First-principles data

One impact of a neutral 8 eV He atom on bare W(100) surface (incident along the normal, on a line that passes 0.42 Å from W at the top and 1.76 Å from W 1.5 Å below the top, slab at 0 K, at the moment of the greatest force on the projectile) was studied in RPBE on r2SCAN geometries (remark: not checked against measurements; one trajectory, not a mean), where its potential energy with respect to the substrate at rest and the projectile at infinite separation equals 7.70 eV.
Within r2SCAN+rVV10 on r2SCAN geometries, one impact of a neutral 6.8 eV Xe atom on bare Pt(111) (incident at 30° from the normal, on a line that passes 0.97 Å from Pt at the top and 1.60 Å from Pt at the top, slab at 0 K, at the moment of the greatest force on the projectile) (remark: not checked against measurements; one trajectory, not a mean) is found to have a potential energy with respect to the substrate at rest and the projectile at infinite separation of 3.36 eV.